Calculated properties

## ordered Sn0.75Ge0.25O2 in #71
PBEsol+D3(BJ) results
ΔE_mix vs. P42/mnm SnO2 and P42/mnm GeO2: 31.86 meV/atom